Within r²SCAN, N on Ge's site next to interstitial F in diamond-cubic Ge (space group Fd-3m) (at the measured lattice, charge 0, C1 but nearly Cs symmetry, local vibrational mode: the 3rd highest of 4) (remark: the structure may be metastable in r2SCAN) is found to have a harmonic wavenumber of 546 cm-1, a harmonic wavenumber (64-site cell, one k-point) of 551 cm-1 and a harmonic wavenumber (¹⁵N in place of ¹⁴N at the defect's N) of 530 cm-1.
The band of the Si-O stretch of OH bonded to Si (mixed with the bend of OH bonded to Si; motion of the slab's own bonds; one mode per cell) at the reacting site before the step Hf-O-H* + Hf(NMe2)4 → Hf-O-Hf(NMe2)3* + HNMe2 (earlier: HfCl4 binds at O-H and loses Cl as HCl, then H2O replaces the grafted group's Cl with OH, releasing HCl (three times)) on α-cristobalite SiO2(101) with a single-silanol density of 4.9 nm⁻² (simulation cell of 1.6 nm²) was studied in rev-vdW-DF2 (remark: such values missed their lab check in r2SCAN+rVV10), where its harmonic wavenumber equals 911 cm-1.
The band of the symmetric Mo-O stretch of O bonded to Ga and Mo (mixed with the Ga-O stretch of O bonded to Ga and Mo; one mode per cell) at the reacting site after the step O-H* + O-MoO2Cl* → (O)2MoO2* + HCl (earlier: MoO2Cl2 binds at O-H and loses Cl as HCl) on a-InGaZnO4 with 6.9 surface OH sites per nm² (simulation cell of 1.2 nm²) was studied in r2SCAN+rVV10 (remark: such values missed their lab check in r2SCAN+rVV10; one small patch, and a learned potential made the glass; the product may have lower forms), where its harmonic wavenumber equals 828 cm-1 and its harmonic wavenumber with D in place of H equals 835 cm-1.
Within rev-vdW-DF2, the band of the skeletal bend at CH bonded to two C and Ru (mixed with the antisymmetric Ru-C stretch of CH bonded to two C and Ru; 2 modes per cell) at the reacting site after the step O-H* + RuCp2 → O-Ru(C5H5)* + CpH on hydroxylated alpha-Al2O3 (0001) carrying 15.3 × 10¹⁴ bridging OH/cm² (simulation cell of 1.4 nm²) (remark: such values missed their lab check in r2SCAN+rVV10; the product may have lower forms) is found to have a harmonic wavenumber (intensity-weighted mean) of 557 cm-1.
Within r²SCAN, the oxygen-gallium pair (O(i)–Ga(Si)) in zinc-blende SiGe (an ordered alloy, charge -1, Cs symmetry, local vibrational mode: the 2nd highest of 3) is found to have a harmonic wavenumber of 509 cm-1, a harmonic wavenumber (64-site cell, one k-point) of 503 cm-1, a harmonic wavenumber (¹⁸O in place of ¹⁶O at the defect's O) of 498 cm-1 and a harmonic wavenumber (³⁰Si in place of ²⁸Si at a Si 1.61 Å from the defect's O) of 503 cm-1.
Within HSE06 at r2SCAN's lattice, oxygen at the phosphorus position (O(P)) in 3C-GaP (charge +1, C3v symmetry, local vibrational mode: the highest of 2 found about its light atoms, 2-fold degenerate) (remark: may lie within the host's longitudinal optical band) is found to have a harmonic wavenumber (64-site cell, one k-point) of 421 cm-1.
The band of the antisymmetric deformation of BH3 bonded to Si (the lower in wavenumber of 2 such; one mode per cell) at the reacting site after the step B2H6(g) → BH3* + BH3(g) (at two neighbouring top atoms (bare Si and bare Si)) on otherwise H-covered Si(111) (1.2 nm² cell) was studied in rev-vdW-DF2 (remark: the product may have lower forms), where its harmonic wavenumber equals 1018 cm-1.
The band of the rock of NH2 bonded to Si (2 modes per cell) at the reacting site before the step N-H* + SiMe3(NMe2) → N-SiMe3* + HNMe2 on (10-10) face of beta-Si3N4 carrying 4.5 NH2 sites and 4.5 NH sites per nm² (simulation cell of 1.3 nm²) was studied in rev-vdW-DF2 (remark: such values missed their lab check in r2SCAN+rVV10), where its harmonic wavenumber (intensity-weighted mean) equals 921 cm-1.
Within r2SCAN+rVV10, the band of the antisymmetric deformation of CH3 bonded to Mo and Si (the higher in wavenumber of 2 such; 2 modes per cell) at the reacting site after the step SiHMe3 → SiMe3* + H* on clean Mo(110) surface (simulation cell of 1.1 nm²) (remark: such values missed their lab check in r2SCAN+rVV10; the product may have lower forms) is found to have a harmonic wavenumber (intensity-weighted mean) of 1455 cm-1 and a harmonic wavenumber with D in place of H of 1054 cm-1.
The vacancy-sulfur pair (V(N)–S(N)) in wurtzite GaN (space group P6_3mc) (charge 0, Cs symmetry, local vibrational mode: the highest of 3, mainly a stretch of Ga-S, in a phonon gap) was studied in r²SCAN (remark: its lab check passed, but had no case like this; the structure may be metastable in r2SCAN), where its harmonic wavenumber equals 384 cm-1 and its harmonic wavenumber (³⁴S in place of ³²S at the defect's S) equals 375 cm-1.
The carbon-aluminum pair (C(Si)–Al(Si)) in beta-SiC (3C polytype, charge -1, Cs symmetry, local vibrational mode: the 2nd highest of 4, mostly of atoms other than the defect's C, in a phonon gap) was studied in r²SCAN (remark: its lab check passed, but had no case like this), where its harmonic wavenumber equals 694 cm-1, its harmonic wavenumber (¹³C in place of ¹²C at the defect's C) equals 693 cm-1 and its harmonic wavenumber (¹³C in place of ¹²C at a C 1.68 Å from the defect's C) equals 687 cm-1.
The band of the umbrella of CH3 bonded to C (2 modes per cell) at the reacting site after the step O-H* + GaEt3 → O-GaEt2* + C2H6 on hydroxylated monoclinic HfO2(-111) with terminal and bridging OH densities of 2.3 and 2.3 nm⁻² respectively (simulation cell of 1.3 nm²) was studied in rev-vdW-DF2 (remark: such values missed their lab check in r2SCAN+rVV10; the product may have lower forms), where its harmonic wavenumber (intensity-weighted mean) equals 1352 cm-1.
The band of the symmetric Mo-F stretch of F bonded to Co and Mo (one mode per cell) at the reacting site after the step MoF6 → MoF5* + F* on clean Co(0001) surface (simulation cell of 0.8 nm²) was studied in r2SCAN+rVV10 (remark: such values missed their lab check in r2SCAN+rVV10; the product may have lower forms), where its harmonic wavenumber equals 533 cm-1.
Within RPBE at r2SCAN's lattice, the sodium-nitrogen pair (Na(Mg)–N(O)) in B1 MgO (charge +4, Cs symmetry, local vibrational mode: the 2nd highest of 3) (remark: its lab check passed, but had no case like this) is found to have a harmonic wavenumber of 760 cm-1.
Within RPBE at r2SCAN's lattice, the vacancy-oxygen pair (V(F)–O(F)) in CaF2 (space group Fm-3m) (charge -1, C2v symmetry, local vibrational mode: the highest of 3) is found to have a harmonic wavenumber of 483 cm-1.
A vacancy of O next to interstitial H in rutile GeO2 (space group P42/mnm) (charge +1, C2v symmetry, local vibrational mode: the highest of 3) was studied in HSE06 at r2SCAN's lattice (remark: the H fills the vacancy), where its harmonic wavenumber equals 1332 cm-1.
The hydrogen-phosphorus pair (H(i)–P(Te)) in cubic ZnTe (charge 0, C3v symmetry, local vibrational mode: the 3rd highest of 7 found about its light atoms, 2-fold degenerate) was studied in r²SCAN (remark: the defect has a further local mode, which wasn't calculated), where its harmonic wavenumber equals 324 cm-1, its harmonic wavenumber (64-site cell, one k-point) equals 324 cm-1 and its harmonic wavenumber (D in place of the defect's H) equals 306 cm-1.
The band of the antisymmetric C-H stretch of CH3 bonded to N (the 2nd highest in wavenumber of 3 such; 7 modes per cell) at the reacting site after the step Ta(NMe2)5 → Ta(NMe2)4* + NMe2* on clean Ru(0001) surface (simulation cell of 1.0 nm²) was studied in r2SCAN+rVV10 (remark: such values missed their lab check in r2SCAN+rVV10; the product may have lower forms), where its harmonic wavenumber (intensity-weighted mean) equals 3001 cm-1, its anharmonic wavenumber (Morse estimate) equals 2867 cm-1 and its harmonic wavenumber with D in place of H equals 2221 cm-1.
Within HSE06 at r2SCAN's lattice, the vacancy-sulfur pair (V(Zn)–S(O)) in wurtzite ZnO (space group P6_3mc) (charge 0, Cs symmetry, local vibrational mode: the 3rd highest of 4 found about its light atoms, in a phonon gap) (remark: its lab check passed, but had no case like this) is found to have a harmonic wavenumber of 349 cm-1.
The band of the symmetric Si-C stretch of CH3 bonded to Si (one mode per cell) at the reacting site after the step SiMe3Cl → SiMe3* + Cl* on TiN(100) (bare) (simulation cell of 1.2 nm²) was studied in rev-vdW-DF2 (remark: such values missed their lab check in r2SCAN+rVV10; the product may have lower forms), where its harmonic wavenumber equals 587 cm-1.
Within PBEsol, the band of the skeletal bend at N bonded to two C and two Ir (mixed with the skeletal bend at Ir bonded to 9 Ir and N; the 3rd highest in wavenumber of 3 such; one mode per cell) at the reacting site before the step NMe2* + H* → HNMe2 (earlier: HNMe2 dissociates at a bond to H) on clean Ir(111) surface (simulation cell of 1.0 nm²) (remark: such values missed their lab check in r2SCAN+rVV10) is found to have a harmonic wavenumber of 335 cm-1.
Within r²SCAN, the lanthanum-boron pair (La(Hf)–B(Si)) in HfSiO4 (space group I4_1/amd) (charge -1, Cs symmetry, local vibrational mode: the highest of 2, in a phonon gap) (remark: its lab check passed, but had no case like this) is found to have a harmonic wavenumber of 743 cm-1 and a harmonic wavenumber (¹⁰B in place of ¹¹B at the defect's B) of 769 cm-1.
Within HSE06 at r2SCAN's lattice, Cd on In's site next to P on In's site in zinc-blende InP (space group F-43m) (charge +1, Cs symmetry, local vibrational mode: the highest of 9 found about its light atoms) (remark: further local modes may be missing) is found to have a harmonic wavenumber (64-site cell, one k-point) of 413 cm-1.
Within r²SCAN, the titanium-nitrogen pair (Ti(Zr)–N(O)) in m-ZrO2 (charge +2, at a 3-fold site of O, C1 symmetry, local vibrational mode: the only one, mainly a stretch of O-N) (remark: its lab check passed, but had no case like this) is found to have a harmonic wavenumber of 1011 cm-1, a harmonic wavenumber (¹⁵N in place of ¹⁴N at the defect's N) of 992 cm-1 and a harmonic wavenumber (¹⁸O in place of ¹⁶O at an O 1.37 Å from the defect's N) of 985 cm-1.
Within RPBE, C on S's site next to N on S's site in 2H-WS2 (space group P63/mmc) (2H polytype, at the measured lattice, charge -1, C3v symmetry, local vibrational mode: the 2nd highest of 4, shared by the defect's C and N) is found to have a harmonic wavenumber of 627 cm-1.
The oxygen-boron pair (O(As)–B(Ga)) in zinc-blende GaAs (space group F-43m) (charge -1, Cs symmetry, local vibrational mode: the 3rd highest of 4) was studied in PBEsol at r2SCAN's lattice, where its harmonic wavenumber (64-site cell, one k-point) equals 436 cm-1.
The band of the O-H stretch of weakly hydrogen-bonded OH bonded to Al (one mode per cell) at the reacting site after the step O-H* + Hf(NMe2)4 → O-Hf(NMe2)3* + HNMe2 on saturated AlN(10-10) with one Al–OH bond per topmost Al and one N–H bond per topmost N (simulation cell of 0.9 nm²) was studied in r2SCAN+rVV10 (remark: noisy force constants; the product may have lower forms), where its harmonic wavenumber equals 3802 cm-1 and its harmonic wavenumber with D in place of H equals 2768 cm-1.
A gain peak (mostly the C-O stretch of CO bonded to Mo; the 3rd highest in wavenumber of 3 such) in the infrared difference spectrum (after less before, reacting groups only, field normal to the surface, 20 cm-1 line width) of the step Mo(CO)6 → Mo(CO)5* + CO* on clean Cu(111) surface (simulation cell of 0.9 nm²) was studied in r2SCAN+rVV10 (remark: such values missed their lab check in r2SCAN+rVV10; the product may have lower forms), where its harmonic wavenumber equals 1998 cm-1.